Computed values

With r2SCAN+U, we obtain for rhombohedral F6 Fe1 Gd1 (R-3) a calculated electronic band gap with the voids filled by Li atoms of 2.68 eV. With r2SCAN+U, we obtain for zircon ScVO4 (element: Li) a calculated electronic band gap with the voids filled by Li atoms of 0.84 eV. Calculations on monoclinic Mn1 O2 (C2/m) (element: Li) with r2SCAN+U yield a calculated electronic band gap with the voids filled by Li atoms of 1.18 eV. With r2SCAN meta-GGA, we obtain for alpha-Na2MoO4 (element: Li) a calculated electronic band gap with the voids filled by Li atoms of 1.08 eV. Calculations on CuAsO4 (C2/c) (element: Li) with r2SCAN meta-GGA yield a calculated electronic band gap with the voids filled by Li atoms of 1.60 eV. With r2SCAN+U, we obtain for ZnNiCo3O8 (R3m) (element: Li) a calculated electronic band gap with the voids filled by Li atoms of 1.00 eV. Calculations on HgMoF6 (R-3) (element: Li) with r2SCAN+U yield a calculated electronic band gap with the voids filled by Li atoms of 1.24 eV. Calculations on monoclinic Al1 Cr1 O7 V1 (P21/c) (element: Li) with r2SCAN meta-GGA yield a calculated electronic band gap with the voids filled by Li atoms of 0.22 eV. With r2SCAN+U, we obtain for rhombohedral Bi1 F6 Fe1 (R-3) a calculated electronic band gap with the voids filled by Li atoms of 3.01 eV. With r2SCAN+U, we obtain for orthorhombic Cr1 O2 (Pbcn) (element: Li) a calculated electronic band gap with the voids filled by Li atoms of 2.72 eV. With r2SCAN+rVV10, we obtain for alpha-V2O5 (Pmmn) a calculated electronic band gap with the voids filled by Li atoms of 0.71 eV. With r2SCAN+U, we obtain for CrVO4-type VPO4 (Cmcm) a calculated electronic band gap with the voids filled by Li atoms of 3.37 eV. With r2SCAN+U, we obtain for monoclinic Cr3 O12 Y2 (C2) (element: Li) a calculated electronic band gap with the voids filled by Li atoms of 0.34 eV. With r2SCAN+U, we obtain for ZnNiF6 (R-3) (element: Li) a calculated electronic band gap with the voids filled by Li atoms of 5.28 eV. Calculations on DyVO4 (I41/amd) with r2SCAN meta-GGA (remark: 4f levels left out) yield a calculated electronic band gap with the voids filled by Li atoms of 0.91 eV. With r2SCAN+U, we obtain for triclinic Cr2 F9 (P1) (element: Li) a calculated electronic band gap with the voids filled by Li atoms of 0.98 eV.